compound  symmetry  method  volume [Å3/atom]
Bi15InO24  P1  r²SCANh  18.0